crystal; symmetry; functional; DOS(EF) [per eV per atom]
Nb3S4; P-3m1; r2SCAN+rVV10; 0.30
GaMo2; I4/mmm; r2SCAN; 0.84